- Si [Fd-3m], Sb replacing Si at the 90° Lomer dislocation, Burgers vector 1/2⟨110⟩, line along ⟨110⟩, glide plane (001), core structure: 5/7 ring, one defect per 15.4 Å of line: r²SCAN (remark: this method missed its lab check; the crystal between the cell's cores is strongly sheared) dislocation binding energy of the defect with charge +1, positive if attractive 0.60 eV
- the reaction Ta((CH3)3CN)(NH3)* → Ta((CH3)3CNH)(NH2)* on N-terminated ε-TaN(10-11): rev-vdW-DF2 (remark: this method puts whole depositions too far uphill) energy of reaction with all species adsorbed separately -0.58 eV
- cubic BAs [F-43m], interstitial N, in the lowest form on its migration path: HSE06 (remark: a rival form or path lies close; not checked against measurements) lowest eigenvalue of the elastic dipole tensor in charge state -1, with the Fermi level at the VBM (positive for lattice expansion) 0.5 eV, intermediate principal value of the elastic dipole tensor (positive = expansive) for charge state -1, Fermi level at the VBM 2.9 eV, maximum eigenvalue of the elastic dipole tensor Pij for q = -1 and EF = E_VBM (positive = expansive) 28.2 eV
- hexagonal MoTe2, phosphorus substitutional on molybdenum: r2SCAN+rVV10 d_min(P–Te), q = 0 2.62 Å, off-centre displacement of the P atom at charge 0 1.05 Å, d_min(P–Te), q = -1 2.61 Å, off-centre displacement of the P atom at charge -1 1.02 Å
- monoclinic HfO2 [P21/c], interstitial Cu, charge +2, spin 1/2, about Ci symmetry, nucleus: Hf with 7 O at 2.03 to 2.25 Å, 3.78 Å from the atom with the most spin, mean of 2 alike: PBEsol on HSE06 geometries (remark: hardly checked against measurements for such a metal; the isotropic part lacks core polarization) isotropic component of the ¹⁷⁷Hf hyperfine tensor 1.27 MHz, axial part (A∥ − A_iso)/2 of the ¹⁷⁷Hf hyperfine tensor 0.77 MHz
- Ca6Ag16N [Im-3m], at the r2SCAN equilibrium geometry: HSE06 vF (Fermi-surface average) 6.54 ×10⁵ m/s
- wurtzite-type AlN with zinc substituted on 8.33% and vanadium on 4.17% of the cation sites, zero stress, single Al42Zn4V2N48 SQS, homogeneous polarization switching via the nonpolar h-BN-like phase: PBEsol (remark: the same calculation in r2SCAN+rVV10 missed its lab check; real films switch at far lower fields) homogeneous-switching coercive field from the path's steepest slope, forward 25.1 MV/cm, intrinsic coercive field from the maximum slope of the switching path, backward 24.9 MV/cm
- bare Ru(0001), C atom (bonded to O and Ru, and to 3 Ru of the surface; one of 3 alike) of intact adsorbed tricarbonyl(1,3-cyclohexadiene)ruthenium, coverage 0.99 per nm²: PBEsol ΔSCF on r2SCAN+rVV10 geometries (remark: not checked against measurements; at best metastable, as a reacted form is lower) core-level C 1s binding-energy shift (relative to C bonded to O and Ru in gaseous Ru(chd)(CO)3, after adding the adsorbate-free surface's work function) -2.27 eV